{"compound": "LiCuAg2ZrSe4", "space_group": "P-42m, No. 111", "method": "HSE06", "remark": "doubtful: the cell and its end members may not have kept one structure", "energy of mixing from LiAg3ZrSe4 and LiCu3ZrSe4 in the P-43m structure [meV/atom]": -8.561}
{"compound": "LiCu2AgZrSe4", "space_group": "P-42m, No. 111", "method": "LAK", "remark": "doubtful: it includes the strain energy of another functional's geometry", "energy of mixing from LiAg3ZrSe4 and LiCu3ZrSe4 in the P-43m structure [meV/atom]": -11.42}